monoclinic ZrO2 [P21/c], C on O's site next to Sc on Zr's site, charge +1, spin 1, on the O site with 3 Zr at a mean 2.09 Å, about C1 symmetry; DD-PBE0 on HSE06 geometries; N↑ − N↓ summed over all C atoms 1.18 electrons; N↑ − N↓ summed over all O atoms 0.51 electrons; N↑ − N↓ summed over all Sc atoms 0.08 electrons; N↑ − N↓ summed over all Zr atoms 0.23 electrons
4H-SiC [P63mc, No. 186], sulfur replacing carbon complexed with vanadium replacing silicon, 4H polytype, charge +2, spin 1/2, on the quasi-cubic site of C and the quasi-cubic site of Si, about Cs symmetry; r2SCAN on HSE06 geometries; N↑ − N↓ summed over all C atoms 0.00 electrons; N↑ − N↓ summed over all S atoms 0.01 electrons; N↑ − N↓ summed over all Si atoms 0.06 electrons; N↑ − N↓ summed over all V atoms 0.93 electrons
Ge, carbon on a lattice site complexed with a vacancy, at the measured lattice, charge -2, spin 1, about Cs symmetry; DD-PBE0 on HSE06 geometries; N↑ − N↓ summed over all C atoms 0.45 electrons; N↑ − N↓ summed over all Ge atoms 1.55 electrons
C [Fd-3m], Mg on C's site next to interstitial H, charge +1, spin 1, about C3v symmetry; PBEsol on HSE06 geometries; N↑ − N↓ summed over all C atoms 1.86 electrons; N↑ − N↓ summed over all H atoms 0.04 electrons; N↑ − N↓ summed over all Mg atoms 0.10 electrons
quartz (SiO2) [P3221, No. 154], carbon replacing oxygen complexed with sulfur replacing oxygen, charge +1, spin 1/2, about C1 symmetry; DD-PBE0 on HSE06 geometries; N↑ − N↓ summed over all C atoms 0.77 electrons; N↑ − N↓ summed over all O atoms 0.09 electrons; N↑ − N↓ summed over all S atoms 0.08 electrons; N↑ − N↓ summed over all Si atoms 0.06 electrons